{"compound": "a-In–Ga–Zn–O with cation ratio In:Ga:Zn = 1:1:4", "system": "Zn atom (with a share of the trapped electrons; neighbours O at 1.96, 1.99 and 2.04 Å; nearest metal Zn at 2.48 Å; 2.11 Å from the defect) at an O vacancy with one H 3.8 Å away (charge -1; as H on metal; the missing O was bonded to 1 In, 1 Ga and 2 Zn; the metals nearest to the vacant site are Zn at 1.6 Å, In at 1.6 Å, Zn at 2.1 Å, Zn at 2.4 Å and Ga at 2.9 Å)", "method": "r²SCAN ΔSCF", "remark": "not checked against measurements; a learned potential made the glass; it may ionize in a larger cell; metals trap two of the electrons, and in HSE06 such forms are almost never as stable as charge +1; without the cell's charged background, about 0.2 eV higher per unit of positive charge", "core-level Zn 2p binding-energy shift (relative to its element's mean in the defect-free film) [eV]": 0.00}
{"compound": "a-In–Ga–Zn–O with cation ratio In:Ga:Zn = 2:1:3", "system": "Zn atom (neighbours O at 1.98, 2.00, 2.08 and 2.14 Å; H at 1.87 Å; nearest metal In at 2.92 Å; 1.86 Å from the defect) at interstitial H (charge -1; as H on metal; nearest metals Zn at 1.9 Å, In at 1.9 Å, Zn at 2.1 Å, Zn at 2.2 Å and In at 3.4 Å)", "method": "HSE06 ΔSCF on r²SCAN geometries", "remark": "not checked against measurements; a learned potential made the glass; usually not the lowest form at this charge; includes a lasting rearrangement of the glass; without the cell's charged background, about 0.2 eV higher per unit of positive charge", "core-level Zn 2p binding-energy shift (relative to its element's mean in the defect-free film) [eV]": 0.01}
{"compound": "amorphous In-Zn-O with In:Zn = 1:5", "system": "Zn atom (neighbours O at 1.94, 1.97 and 2.09 Å; H at 1.66 Å; nearest metal Zn at 2.46 Å; 1.66 Å from the defect) at interstitial H (charge -1; as H on metal; nearest metals Zn at 1.7 Å, Zn at 1.7 Å, Zn at 2.6 Å, In at 2.6 Å and In at 3.3 Å)", "method": "HSE06 ΔSCF on r²SCAN geometries", "remark": "not checked against measurements; a learned potential made the glass; usually not the lowest form at this charge; without the cell's charged background, about 0.2 eV higher per unit of positive charge", "core-level Zn 2p binding-energy shift (relative to its element's mean in the defect-free film) [eV]": 0.51}